Computed values

| Crystal | Symmetry | System | experimental value | Functional | Remark | Result |
|---|---|---|---|---|---|---|
| dicobalt boride | I4/mcm | phosphorus replacing boron, 12.5% P substitution | - | r2SCAN | - | near-Fermi-level density of states (DOS, window half-width ≈ 0.4 eV) 0.700 states/eV per atom; spin polarisation near the Fermi level -64.75 %; net magnetic moment of the simulation cell (spin only) 20.55 μ_B; largest atomic spin magnetic moment 1.468 μ_B |
| BaCaAl4Se4Te4 | C222 | - | - | PBEsol | doubtful: the cell and its end members may not have kept one structure | energy of mixing ΔE_mix (reference states: BaAl2Se2Te2 and CaAl2Se2Te2, both in space group Cccm) 1.953 meV atom⁻¹ |
| IrAl5 | I4/mcm | neutral aluminum self-interstitial, 24-atom simulation cell | - | HSEsol | - | near-Fermi-level density of states (DOS, window half-width ≈ 0.4 eV) 0.168 states/eV per atom |
| Y2LuAu5 | Amm2 | - | - | HSE06 | doubtful: the cell and its end members may not have kept one structure | energy of mixing ΔE_mix (reference states: Y3Au5 and Lu3Au5, both in space group P-62m) 0.339 meV atom⁻¹ |
| PbCd2Te3 | Pmn21 | indium replacing lead, on 1 of 4 sublattice sites | - | HSE06 | - | calculated max. energy gap near E_F 0.614 eV; calculated energy separation between the highest filled and lowest empty states 0.000 eV |
| In5GaS8 | I-4 | neutral gallium self-interstitial, 28-atom simulation cell | - | MVS | - | near-Fermi-level density of states (DOS, window half-width ≈ 0.4 eV) 0.145 states/eV per atom |
| (10-10)-oriented wurtzite indium(III) nitride surface | P63mc | thickness t = 12.3 Å | InN (P63mc): electron affinity = 5.8 eV (approximate value) | SCAN | - | conduction band minimum below the vacuum level 5.0 eV |
| Ba9In4N | P-1 | neutral Ba vacancy (3-fold site), 28-atom cell | - | r2SCAN+SOC | - | near-Fermi-level density of states (DOS, window half-width ≈ 0.4 eV) 1.000 states/eV per atom |
| Al4BN4P | Cm | - | - | PET-OMat-S (machine-learned potential) | - | volume 11 Å³/atom |
| W8Ru | I4/mmm | (110) surface, 13.3 Å film | - | r2SCAN | - | surface formation energy 3.5 J/m2 |
| BaCu2GeS4 | P3121 | neutral hydrogen at an interstitial site, 24-atom supercell, elemental reference states | - | PBEsol | - | formation energy E_f 1.1 eV |
| Au2BrI | - | sulfur replacing iodine in a sheet, on 1 of 9 sublattice sites | - | r2SCAN | doubtful | ionization potential 5.1 eV |